DFT results

- TiVMoN₃ [R3, rhombohedral], (011̄2) face: r2SCAN surface energy 3.03 J/m^2
- Pt2Ga3Ge [Pn-3m], (211) surface: r2SCAN surface energy 1.16 J/m^2
- Co2FeAl [P4/mmm], (101) surface: r2SCAN surface energy 2.83 J/m^2
- SrThSc₂IrGeN [P4/nmm, tetragonal], (001) face: r2SCAN surface energy 0.40 J/m^2
- Hf₅Pd₃ [P6₃/mcm, hexagonal], (213̄1) face: r2SCAN (remark: perhaps lowered by a distortion) surface energy 1.79 J/m^2
- Mn4SiSe8 [F-43m], (100) surface: r2SCAN surface energy 0.14 J/m^2
- KLa2SbTe2 [P-3m1], (01-12) surface: r²SCAN+rVV10 surface energy 0.48 J/m^2
- Rh₃ZnGeTe [P4/nmm, tetragonal], (001) face: r2SCAN surface energy 0.09 J/m^2
- ordered GeTe₀.₂₅Se₀.₇₅ [P3m1, trigonal], (101̄0) face: r2SCAN surface energy 0.26 J/m^2
- Mg₆AgGa₃ [P2₁/m, monoclinic], (102̄) face: r2SCAN surface energy 0.70 J/m^2
- Hg2CdSeS2 [Imm2], (132) surface: r2SCAN surface energy 0.29 J/m^2
- Zr₈C₇As₂ [P3̄m1, trigonal], (0001) face: r2SCAN surface energy 0.05 J/m^2
- keatite (silica), (211) face: r2SCAN surface energy 2.02 J/m^2; vs measured: SiO2 (amorphous, fused silica): mean surface energy = 0.3 J/m² (approximate, solid-vapour)
- tellurium dioxide [P2₁/c, monoclinic], (011) face: r2SCAN (remark: perhaps lowered by a distortion) surface energy 0.44 J/m^2
- WRu₇ [P6̄m2, hexagonal], (101̄0) face: r2SCAN surface energy 2.99 J/m^2
- LiRhSiO₄ [Pnma, orthorhombic], (210) face: r2SCAN surface energy 1.54 J/m^2
- Zn₂Ti₃Nb₂N₄ [R3̄m, rhombohedral], (0001) face: r2SCAN surface energy 0.88 J/m^2
- Y₃As₅O₁₂ [R3, rhombohedral], (31̄2̄1) face: r2SCAN surface energy 0.76 J/m^2
- Ca₄BiO₆ [R3, rhombohedral], (101̄1) face: r²SCAN+rVV10 (remark: may be polar) surface energy 0.78 J/m^2
- Ru₂ZrGa [P4/mmm, tetragonal], (001) face: r2SCAN surface energy 2.35 J/m^2
- IrOsSbTeS₂ [P2₁, monoclinic], (001) face: r²SCAN+rVV10 surface energy 1.26 J/m^2
- MgMoN2 [P63/mmc], (10-13) surface: r2SCAN surface energy 2.78 J/m^2
- LuYS₃ [Pnma, orthorhombic], (001) face: r²SCAN+rVV10 surface energy 1.02 J/m^2
- Ho₃As₅O₁₂ [R3, rhombohedral], (404̄1) face: r2SCAN (remark: perhaps lowered by a distortion) surface energy 0.78 J/m^2